antiperovskite La3AlN (Pm-3m) by r2SCAN, for the best-conducting or the mean polarisation (remark: above a zero of ε1 at 0.58 eV that is too damped to count) => energy of the lowest plasmon for the best-conducting or the mean polarisation 11.43 eV
Ti$_{6}$CSe$_{2}$ (P-62m, hexagonal) by r2SCAN, for the best-conducting or the mean polarisation (remark: above a zero of ε1 at 0.69 eV that is too damped to count) => energy of the lowest plasmon for the best-conducting or the mean polarisation 11.21 eV
Ti$_{2}$NbSn (Cmcm, orthorhombic) by r2SCAN, for the best-conducting or the mean polarisation (remark: above a zero of ε1 at 0.88 eV that is too damped to count) => energy of the lowest plasmon for the best-conducting or the mean polarisation 18.02 eV
Pd$_{2}$GaTe (P2$_{1}$/c, monoclinic) by r2SCAN, for the best-conducting or the mean polarisation => energy of the lowest plasmon for the best-conducting or the mean polarisation 15.66 eV